First-principles data

| Formula | Space group | Case | Functional | Remark | Result | lab value |
|---|---|---|---|---|---|---|
| LiAgCl2 | P4/mmm | - | rev-vdW-DF2 | - | m$_{h}$* (harmonic average over directions) 0.624 m_e | - |
| CeZr | R-3m | - | RPBE | - | DOS within ~0.2 eV of E$_{F}$ 2.284 states/eV per atom; mean Fermi velocity ⟨v$_{F}$⟩ 2.776 10⁵ m/s | - |
| ScBN2 | Cm | +1.6% biaxial strain in the (100) plane | DFT (PBEsol) | - | calculated E$_{gap}$ 0.46 eV | - |
| orthorhombic AlGa$_{5}$P$_{6}$ | C222 | -2.4% biaxial strain in the (001) plane | DFT (PBEsol) | without LO-TO splitting | top zone-centre optical mode 453 cm^-1 | - |
| rhombohedral Fe$_{6}$LiGe$_{3}$Si | R3m | -3.6% uniaxial strain along [0001] | PW91 | doubtful: it includes the strain energy of another functional's geometry | total energy per atom referenced to zero strain 8.410 meV/atom | - |
| tetragonal Ga$_{2}$CaSe$_{4}$ | I-4 | - | DFT (PBEsol) | without LO-TO splitting | top zone-centre optical mode 268 cm^-1 | - |
| tetragonal ZrO$_{2}$ | P4$_{2}$/nmc | - | PBE0@PBE | - | calculated smallest valence-to-conduction band gap at the same k-point 6.901 eV | ZrO2 (tetragonal, P42/nmc): smallest direct gap = 5.87 eV (film, nanostructure, 5 nm layers in Al2O3 nanolaminate, Al2O3 absorption subtracted, optical transmission and reflection) |
| monoclinic RuMoSe$_{2}$Te$_{2}$ | P2/m | - | PET-OMat-S (machine-learned potential) | without LO-TO splitting | top zone-centre optical mode 236 cm^-1 | - |
| fluorite-type SrF$_{2}$ | - | at 4 GPa | hybrid DFT (HSE06) | - | calculated E$_{gap}$ 9.14 eV | - |
| bixbyite In$_{2}$O$_{3}$ | Ia-3 | -3% biaxial strain in the (001) plane | DFT (r2SCAN) | - | average in-plane stress (tensile positive) -8.110 GPa | - |
| tetragonal CdPtS$_{2}$ | P4/mmm | - | DFT (PBEsol) | - | density 8.901 g/cm³; mean nearest-neighbor separation 2.578 Å; unit-cell parameter a 3.646 Å; lattice parameter c 5.215 Å; mean Pt-site bond distance (CN = 6) 2.588 Å | - |
| α-PbO2-type MgH$_{2}$ | - | +2% biaxial strain in the (001) plane, other dimensions held | vdW-DF-cx | - | m$_{h}$* (harmonic average over directions) 1.087 m_e; total energy per atom referenced to zero strain 2.576 meV/atom; average in-plane stress (tensile positive) 1.972 GPa | - |